Simulation summary

transition state of the gas-phase abstraction reaction between CoCl₂ and SiH₃ to give CoCl and SiH₃Cl, triplet channel
functional: ωB97X-D3(BJ)
length of the Co-Cl bond being cleaved: 2.13 Å
breaking-bond Co-Cl MBO: 0.74
r(Si–Cl) for the bond being formed: 2.46 Å
Mayer bond order (MBO) of the Si–Cl bond being formed: 0.49

reactant complex of the gas-phase protolysis Co(tmeda)Cl2 + N2H4 → Co(NH2NH)(tmeda)Cl + HCl, quartet; tmeda: tetramethylethylenediamine
functional: ωB97X-D3(BJ)
r(Co–Cl) of the scissile bond: 2.31 Å
bond order (Mayer) of the Co–Cl bond broken on going from reactants to products: 0.71
r(H–N) of the scissile bond: 1.02 Å
bond order (Mayer) of the H–N bond broken on going from reactants to products: 0.97
Co–N distance (bond formed in the reaction): 2.17 Å
Co-N MBO (bond formed on reaction): 0.41

gaseous CoCl2(SMe2)⁻, triplet, anion of: dichloro(dimethyl sulfide)cobalt
functional: ωB97X-D3(BJ)
center–ligand internuclear distance R(Co–Cl): 2.264 Å
distance between the cobalt and sulfur atoms: 2.312 Å
Cl–Co–Cl valence angle: 154 deg
Cl-Co-S bond angle: 103 deg

gaseous CoCl2(OMe2), name: dichloro(dimethyl ether)cobalt
functional: ωB97X-D3(BJ)
center–ligand internuclear distance R(Co–Cl): 2.157 Å
distance between the cobalt and oxygen atoms: 2.055 Å
Cl–Co–Cl valence angle: 151 deg
minimum Cl-Co-O angle: 103 deg
maximum bond angle θ(Cl-Co-O): 105 deg